r2SCAN+rVV10 run on amorphous Sn51Al19Si19In11 oxide (remark: a learned potential made the glass) finished: density = 5.314 g cm⁻³, tensile modulus = 124 GPa, average cation coordination number = 5.32, mean nearest-neighbour bond distance = 1.977 Å, formation energy E_f = -2.20 eV per atom
r2SCAN run on amorphous SiAlZrBON (24.1 at.% Si, 5.9 at.% Al, 5.1 at.% Zr, 4.4 at.% B, 33.2 at.% O and 27.2 at.% N) (remark: a learned potential made the glass) finished: DC dielectric constant = 8.93
r2SCAN+rVV10 run on amorphous ZrHfON (26.2 at.% Zr, 11.8 at.% Hf, 34.1 at.% O and 27.9 at.% N) (remark: a learned potential made the glass) finished: density = 6.978 g cm⁻³, tensile modulus = 150 GPa, average cation coordination number = 6.00, mean nearest-neighbour bond distance = 2.158 Å, formation energy E_f = -2.74 eV per atom
r2SCAN with HSE06's shift run on amorphous AlON (43.4 at.% Al, 39.6 at.% O and 17 at.% N) (remark: a learned potential made the glass) finished: calculated Tauc gap = 4.42 eV, RI at 633 nm = 1.800
r2SCAN run on amorphous Ge28As10Si10Se52 (remark: a learned potential made the glass) finished: DC dielectric constant = 12.3
r2SCAN run on amorphous zirconium titanium tantalum lutetium oxide (Ti/(Zr+Ti+Ta+Lu) = 0.27, Ta/(Zr+Ti+Ta+Lu) = 0.21, Lu/(Zr+Ti+Ta+Lu) = 0.07) (remark: a learned potential made the glass) finished: DC dielectric constant = 22.6
r2SCAN+rVV10 run on amorphous Se-Te-Ge (32 at.% Te and 31 at.% Ge, balance Se) (remark: a learned potential made the glass) finished: density = 4.818 g cm⁻³, tensile modulus = 20.0 GPa, mean coordination number = 2.63, mean nearest-neighbour bond distance = 2.513 Å, formation energy E_f = -0.0792 eV per atom
r2SCAN with HSE06's shift run on amorphous Ge-Te-Sb (37 at.% Te and 23 at.% Sb, balance Ge) (remark: a learned potential made the glass; this method failed a lab check: Tauc gap, between like materials) finished: calculated Tauc gap = 0.336 eV